Computed values

1. gaseous C2H4, name: ethylene: r2SCAN-D4//ωB97X-D3(BJ) (remark: this method's mean absolute error is over its lab check's limit) vertical ionization energy 10.50 eV
2. gas-phase oxidative addition of SiH4 to IrH(CO)3 to form IrH2(SiH3)(CO)3: PW6B95-D3(BJ)//ωB97X-D3(BJ) (remark: the same calculation in ωB97M-V missed its lab check on transition metals' reaction enthalpies) reaction enthalpy at 298 K -96.4 kJ/mol
3. gas-phase reaction GeH3(NEt2) → GeH2 + HNEt2: PBE0-D3(BJ) (remark: not checked against measurements) reaction enthalpy at 298 K 145.8 kJ/mol, reaction entropy at 298 K and 1 bar 157 J/(mol K)
4. Pd(111) substrate with a pseudomorphic Pt coating: r2SCAN+rVV10 (remark: this method missed its lab check on wetting; the slab's magnetism may be an artefact) energy per atom to add monolayer 1 from the unstrained bulk metal (negative if it wets) -0.03 eV, change in surface energy from the first monolayer, against the bulk metal -0.07 J/m², binding energy per atom of the first monolayer against free atoms (positive if bound) 6.14 eV
5. zinc blende Al0.67Sc0.33N with La on 4.17% of the cation sites, stress-free, one quasi-random Al30Sc16La2N48 cell: DFT-PBEsol (remark: not checked against measurements) lattice constant a 4.579 Å
6. interstitial B segregated to the (101)[010] STGB of the θ phase CuAl2, one impurity atom per 0.92 nm²: DFT-PBEsol (remark: not checked against measurements; a lower structure of the clean boundary exists) Rice-Wang change in the work of separation per solute atom (negative if embrittling) (solute left where the cleavage finds it) 0.09 eV
7. reaction MoF6(g) + 3/4 Si2Cl6(g) + 9/4 H2(g) → Mo(s) + 3/2 SiF4(g) + 9/2 HCl(g): r2SCAN+rVV10//rev-vdW-DF2 (remark: this method missed its lab check, putting depositions too far uphill) electronic reaction energy -3.07 eV, reaction free energy with each gas at 1 bar (200 °C) -4.46 eV, reaction free energy with each gas at 1 bar (300 °C) -4.74 eV, reaction free energy with each gas at 1 bar (400 °C) -5.02 eV
8. aminated m-HfO2(001) surface with bridging NH2 and bridging OH coverages of 3.8 and 3.8 nm⁻², respectively, C atom (in C2H3O2; bonded to 3 H and C) of reacted acetic acid (split into C2H3O2 (on Hf) and H (on N)), adsorbed at an areal density of 0.95/nm²: r2SCAN ΔSCF on r2SCAN+rVV10 geometries (remark: its lab check passed, but had no case like this; the surface is metastable, as it has a lower form; other products may be lower) core-level C 1s binding energy (from the vacuum level of the adsorbate-free surface, calibrated to one measured line) 289.69 eV
9. free-standing β-Ga2O3 (-201) slab (C2/m phase) with 6 cation layers, 12.2 × 3.0 × 5.8 Å cell setting, 2×1 lateral supercell, uptake of 2 H2O per 45 Å² of each surface: one-shot HSE06 on r2SCAN+rVV10 orbitals and geometries (remark: not checked against measurements; sensitive to the arrangement of H; the k-mesh can miss a band edge) electron affinity (from the bulk band edge, mean of both faces) 4.72 eV
10. N2H4/α-Al2O3(0001) (clean surface), associative (non-dissociative) adsorption at 0.73 nm⁻²: rev-vdW-DF2//r2SCAN+rVV10 adsorption energy (negative if bound) -1.86 eV
11. Cl-covered Si(001)-2×1, neutral Bi atom on Si's site, 2.36 nm² cell: r2SCAN+rVV10 mean length of the Bi atom's bonds to the host (in the sixth atomic layer) 2.63 Å, mean length of the Bi atom's bonds to the host (in the ninth atomic layer) 2.63 Å, mean length of the Bi atom's bonds to the host (in the top atomic layer, without that site's Cl) 2.72 Å
12. amorphous gallium zinc oxide with an atomic Ga:Zn ratio of 1:2, Zn atom (neighbours O at 1.86, 1.96 and 2.13 Å; nearest metal Zn at 2.51 Å; 2.03 Å from the defect) with the most spin in its sphere at an O vacancy (charge +1; the missing O was bonded to 1 Ga and 3 Zn; nearest metals Zn at 2.0 Å, Zn at 2.1 Å, Zn at 2.3 Å, Zn at 3.0 Å and Ga at 3.0 Å): DFT-r2SCAN (remark: a learned potential made the glass; this form is never the stable one in HSE06) net s spin on the atom (in its PAW sphere) 0.061 electrons, net p spin on the atom (in its PAW sphere) 0.061 electrons, net d spin on the atom (in its PAW sphere) 0.003 electrons
13. amorphous In-Ga-Zn oxide (In:Ga:Zn = 4:2:3), H atom (of a hydroxyl; nearest O at 0.996 and 1.60 Å; its O has Zn at 2.12 Å (which has 5 O), In at 2.24 Å (6 O), In at 2.31 Å (6 O)) at interstitial H (charge -1; as a hydroxyl; nearest metals In at 2.3 Å, In at 2.5 Å, Zn at 2.5 Å, In at 2.6 Å and In at 2.8 Å): LAK on r2SCAN geometries (remark: such values missed their lab check, which had only other elements; a learned potential made the glass; metals trap two of the electrons, and in HSE06 such forms are almost never as stable as charge +1) quadrupole coupling C_Q of ²H 0.189 MHz, field-gradient asymmetry η 0.08
14. bare Si(100) slab with p(2×2) dimer buckling, N atom (bonded to 2 C and Al) of intact adsorbed Al(NMe2)3, adsorbed at an areal density of 0.85/nm²: HSE06 ΔSCF on r2SCAN+rVV10 geometries (remark: not checked against measurements) core-level N 1s binding-energy shift (relative to N bonded to 2 C and Al in gaseous Al(NMe2)3) -0.10 eV
15. O diffusion along the coincidence interface of Mo(110) with Ta-terminated WC-type TaN(0001), lattices matched 15:14 by surface cells, in-plane rotation 0.4°, TaN lattice strained to fit by 1.4% and -0.7%: RPBE (remark: the same calculation in r2SCAN missed its lab check; an idealized interface) activation energy including any defect formation (along [-111]) 1.92 eV, activation energy including any defect formation (along [1-12]) 1.54 eV
16. beta-N4Si3 (P6_3/m), antisite N on the Si sublattice (N_{Si}), total spin moment of 0 μB in the +1 charge state and 1 μB in the 0 charge state: DFT-HSE06 mass-weighted displacement ΔQ between the charge states (+1/0) 3.17 amu^½ Å, largest displacement of an atom between the charge states (+1/0) 0.42 Å
17. a-InGaZnO4 (cooling rate 270 K/ps), O atom (bonded to 1 In, 1 Ga and 1 Zn at 1.83 to 2.04 Å), quenched, defect-free, sample ID 5: r2SCAN with semicore states (remark: such values missed their lab check; a learned potential made the glass) quadrupole coupling C_Q of ¹⁷O 4.81 MHz
18. α-cristobalite SiO2(101) with a surface NH2 density of 4.9 nm⁻², band of the rock of NH2 bonded to Si (mixed with the motion of the slab's own bonds; 3 modes per cell) at the reacting site before the step N-H* + Hf(NEtMe)4 → N-Hf(NEtMe)3* + HNEtMe, cell area 1.6 nm²: r2SCAN+rVV10 (remark: such values missed their lab check in r2SCAN+rVV10; one of several forms of this termination) harmonic wavenumber of the band's lowest mode 914 cm-1, harmonic wavenumber of the band's highest mode 920 cm-1
19. Hf2Ni2Sn (P4/mbm), geometry optimized at the r²SCAN level: LAK mean Fermi velocity 5.53 ×10⁵ m/s
20. the reaction O2* → 2 O* on Ir(111) precovered with 3.1 acac per nm², 1.61 nm² cell, acac: acetylacetonate: rev-vdW-DF2 (remark: this method missed its lab check on clean surfaces' barriers; the layer rearranges into a lower form than its reference; an adsorbed state may be short-lived; the layer has a lower arrangement that the search missed; the barrier may be far too high, as the path may not begin at the reactant's lowest pose; counts from the reactant's rearranged layer; the top may be too high, as its layer is in a higher form than the reactant's; the search may have missed a lower arrangement of the layer) activation barrier from the adsorbed reactant 0.39 eV
21. monoclinic (P21/c) ZrO2 with La on 6.25% of the cation sites and Nb on 6.25% of the cation sites, clamped to the polar phase's (001) plane at +2% biaxial strain, in its own lowest orientation, one quasi-random Zr28La2Nb2O64 cell: DFT-r2SCAN (remark: not checked against measurements) calculated band gap (counting any defect levels) 3.53 eV
22. CoSi (P2_13), free-standing 0.75 nm diameter [111] nanowire, 32 atoms/cell, cell formula Co16Si16: PBEsol on rescaled r2SCAN geometries (remark: partly reconstructed from the ideal cut; a lower magnetic state may have been missed) largest atomic magnetic moment 1.49 μB, lowest atomic magnetic moment (negative if opposed to the largest) -0.09 μB, net sum of the atomic magnetic moments (per 32-atom cell) 6.64 μB
23. amorphous In-Ga-Zn-O (In:Ga:Zn = 4:1:1), Ga atom (bonded to 4 O; to 5 O without the defect; 2.37 Å from the defect) at an O vacancy holding one H (charge +1; as H on metal; the missing O was bonded to 3 In and 1 Ga; nearest metals In at 2.2 Å, In at 2.2 Å, In at 2.3 Å, Ga at 2.4 Å and In at 3.1 Å): DFT-r2SCAN (remark: not checked against measurements; a learned potential made the glass; without the cell's charged background, about 0.2 eV higher per unit of positive charge; with the core hole its sign may differ) initial-state Ga 1s binding-energy shift (relative to its element's mean in the defect-free film) 0.18 eV, initial-state Ga 1s binding-energy shift (relative to the same atom without the defect) 0.28 eV
24. gaseous [InBr3]2, name: indium tribromide dimer: r2SCAN-D4//ωB97X-D3(BJ) (remark: not checked against measurements) vertical ionization energy 9.66 eV, adiabatic ionization energy (the cation is rearranged) 9.53 eV, vertical electron affinity 1.66 eV, adiabatic electron affinity 2.84 eV, anion vertical detachment energy 4.08 eV